Simulation summary

Q: What does r²SCAN give for Co₃NiAl₄ [P4/mmm]?
A: The nearest-neighbour Co–Al distance is 2.44 Å and the nearest-neighbour Ni–Al distance is 2.48 Å.

Q: What does r²SCAN give for ScTa₄C₄ [I4/m]?
A: The nearest-neighbour Ta–C distance is 2.10 Å and the nearest-neighbour Sc–C distance is 2.28 Å.

Q: What does r2SCAN+rVV10 give for palladium tetrafluoride [Cmce]?
A: The nearest-neighbour Pd–F distance is 1.88 Å.

Q: What does r²SCAN give for Ca₄NiGa [C2/c]?
A: The nearest-neighbour Ca–Ni distance is 2.91 Å and the nearest-neighbour Ca–Ga distance is 3.12 Å.

Q: What does r²SCAN give for Mg₄NiIn [Immm]?
A: The d_NN(Ni–Ni) is 2.26 Å, the nearest-neighbour Mg–Ni distance is 2.49 Å and the nearest-neighbour Mg–In distance is 2.95 Å.

Task: estimate the r²SCAN result for RbRhUS3 [Cmcm].
Answer: nearest-neighbour Rh–S distance 2.32 Å, nearest-neighbour U–S distance 2.69 Å and nearest-neighbour Rb–S distance 3.37 Å

Task: estimate the r2SCAN+rVV10 result for BaCuSnAs2 [C2/m].
Answer: nearest-neighbour Cu–As distance 2.44 Å, nearest-neighbour Sn–As distance 2.66 Å and nearest-neighbour Ba–As distance 3.28 Å

Q: What does r²SCAN give for Y₄Ir₇Ga₆ [Im-3m]?
A: The nearest-neighbour Ir–Ga distance is 2.60 Å and the nearest-neighbour Y–Ir distance is 2.96 Å.